Calculated properties

We ran r2SCAN on HSE06 geometries on an interstitial H atom neighboring an O vacancy in theta-Al2O3 (charge 0, spin 1/2, on the O site with 3 Al at a mean 1.79 Å, about Cs symmetry, nucleus: H with 3 Al at 1.72 to 1.93 Å, part of the defect, 1.91 Å from the atom with the most spin) (remark: this charge is never the stable one) and found that its ¹H isotropic hyperfine coupling constant is 144 MHz, its ¹H anisotropic hyperfine constant b (A∥ = a + 2b) is 19.1 MHz and its integrated spin magnetization in the atom's Voronoi volume is 0.189 electrons.

When interstitial H next to interstitial H in ZrSiO4 [I41/amd] (charge +1, spin 1/2, about C1 symmetry, nucleus: H with 1 O at 0.99 Å, part of the defect, 2.6 Å from the atom with the most spin) is calculated with DD-PBE0 on HSE06 geometries (remark: this charge is never the stable one), the ¹H isotropic hyperfine coupling constant is 12.6 MHz, the ¹H anisotropic hyperfine constant b (A∥ = a + 2b) is 4.12 MHz and the integrated spin magnetization in the atom's Voronoi volume is 0.016 electrons.

We ran r2SCAN on HSE06 geometries on an interstitial H atom neighboring a substitutional B impurity at the Si site in HfSiO4 [I41/amd] (charge +1, spin 1/2, about C1 symmetry, nucleus: H with 1 O at 0.98 Å and 1 Hf at 2.55 Å, part of the defect, 2.71 Å from the atom with the most spin) and found that its ¹H isotropic hyperfine coupling constant is 0.24 MHz, its ¹H anisotropic hyperfine constant b (A∥ = a + 2b) is 2.78 MHz and its integrated spin magnetization in the atom's Voronoi volume is 0.000 electrons.

When an interstitial H atom neighboring a substitutional Mg impurity at the Ga site in zinc-blende GaAs (charge -1, spin 1/2, about Cs symmetry, nucleus: H with 1 As at 1.71 Å and 1 Mg at 2.08 Å, part of the defect and with the most spin) is calculated with hybrid DFT (HSE06) (remark: this charge is never the stable one; not fully relaxed), the ¹H isotropic hyperfine coupling constant is 420 MHz, the ¹H anisotropic hyperfine constant b (A∥ = a + 2b) is -1.05 MHz, the integrated spin magnetization in the atom's Voronoi volume is 0.234 electrons and the site-projected net spin of s character (PAW sphere) is 0.109 electrons.

When an interstitial H atom neighboring a substitutional Ta impurity at the Hf site in HfO2 [Pca21] (charge -3, spin 1/2, about C1 symmetry, nucleus: H with 1 Ta at 1.79 Å and 2 Hf at 2.04 to 2.22 Å, part of the defect, 1.79 Å from the atom with the most spin) is calculated with hybrid DFT (HSE06) (remark: the electron may be partly the host's own), the ¹H isotropic hyperfine coupling constant is -27.5 MHz, the ¹H anisotropic hyperfine constant b (A∥ = a + 2b) is -7.26 MHz, the integrated spin magnetization in the atom's Voronoi volume is 0.065 electrons, the site-projected net spin of s character (PAW sphere) is -0.007 electrons and the Np↑ − Np↓ in the atom's PAW sphere is 0.003 electrons.

We ran r2SCAN on HSE06 geometries on an interstitial H atom neighboring a substitutional Li impurity at the Ga site in monoclinic Ga2O3 (charge +1, spin 1, on the Ga site with 4 O at a mean 1.84 Å, about Cs symmetry, nucleus: H with 1 O at 0.97 Å, part of the defect, 3.39 Å from the atom with the most spin) and found that its ¹H isotropic hyperfine coupling constant is -0.37 MHz, its ¹H anisotropic hyperfine constant b (A∥ = a + 2b) is 1.03 MHz and its integrated spin magnetization in the atom's Voronoi volume is 0.000 electrons.

When an interstitial H atom neighboring a substitutional Ga impurity at the Si site in zinc-blende SiGe [F-43m] (an ordered alloy, charge -1, spin 1/2, about Cs symmetry, nucleus: H with 1 Si at 1.58 Å and 1 Ge at 1.72 Å, part of the defect, 1.58 Å from the atom with the most spin) is calculated with r2SCAN on HSE06 geometries (remark: this charge is never the stable one; probably depends on the cell's size), the ¹H isotropic hyperfine coupling constant is -38.8 MHz, the ¹H anisotropic hyperfine constant b (A∥ = a + 2b) is 8.34 MHz and the integrated spin magnetization in the atom's Voronoi volume is 0.052 electrons.